With r²SCAN+rVV10, we obtain for the (101) face of Cl16 Dy7 I8 In1 (space group No. 3) a surface energy per unit area of 0.09 J/m^2.
With HSE06, we obtain for H3 K1 S1 Se1 (space group No. 8) an E_form of -0.45 eV atom⁻¹.
Calculations on an O_i center in Ba2 Cu3 O6 Y1 (space group No. 123) with r²SCAN yield a single-atom oxygen binding energy in the host of 2.80 eV, a relaxation volume Ω_rel of an interstitial oxygen atom of -7.2 Å3, a difference in total cell magnetic moment (with minus without one interstitial O atom) of 0.00 μ_B and an absolute value of the volume change upon addition of a single oxygen atom of 7.2 Å3.
With r²SCAN+rVV10, we obtain for As1 Ga2 Ge2 Te1 (space group No. 164) a net magnetic moment μ of 0.00 Bohr magnetons per atom.
Calculations on In2 N4 Sn1 Zn1 (space group No. 82) with the study of doping limits (r²SCAN+rVV10, against HSE06's band edges) yield a p-type doping limit above the VBM of 1.35 eV and an upper limit of the Fermi level under n-type doping, measured down from the CBM of -1.16 eV.
With r²SCAN, we obtain for N4 Th1 Zr2 (space group No. 62) a shear modulus of elasticity of 97 GPa and a Young's modulus of 250 GPa.
Calculations on Ba8 O9 (space group No. 166) with r²SCAN yield an E_form of -2.58 eV atom⁻¹.
With r²SCAN, we obtain for the (110) face of Al1 Ga2 Ta1 (space group No. 119) a surface energy per unit area of 1.59 J/m^2.